Computed values

HSE gives a disordered solid solution of MgRh₀.₅Al₁.₅O₄ (No. 227) a calculated band gap in the presence of spin-orbit coupling of 4.15 eV.

HSE predicts that a disordered solid solution of Ba₃V₁.₅P₀.₅O₈ (No. 166) has a calculated band gap in the presence of spin-orbit coupling of 5.31 eV, a calculated min. direct gap of 5.51 eV and a calculated band gap bowing parameter of 3.50 eV.

HSE predicts that a disordered solid solution of CuAlSe₁.₂₅Te₀.₇₅ (No. 122) has a calculated band gap in the presence of spin-orbit coupling of 1.96 eV and a calculated band gap bowing parameter of 1.18 eV.

HSE gives a random alloy of Ag0.375Cu0.625InSe2 (I-42d) a calculated band gap in the presence of spin-orbit coupling of 0.77 eV and a calculated band gap bowing parameter of 0.08 eV.